When polar orthorhombic HfO2 (space group 29) with cation-site Al at 6.25% and compensating O vacancies on 1.56% of the O sublattice (0 GPa, Hf30Al2O63 quasirandom supercell, single configuration, single domain, 1-axis on the long axis, 3-axis on the polarization vector as defined from cubic fluorite) is calculated with DFT-PBEsol (remark: not checked against measurements), the piezoelectric constant d33 is -2.3 pm/V, the piezoelectric constant d31 is -5.8 pm/V, the piezoelectric constant d32 is -1.9 pm/V, the piezoelectric constant d15 is -8.3 pm/V, the piezoelectric constant d24 is 12.7 pm/V and the piezoelectric constant d33,f of a clamped film (along c) is -4.29 pm/V.
We ran r2SCAN+rVV10 on a top Sc atom (originally bonded to 6 F) on ScF3(100) surface at a six-coordinate site (1.62 nm² surface cell) and found that its Bader charge of the Sc atom is 2.25 e and its length of the Sc atom's shortest bond to the surface is 2.07 Å.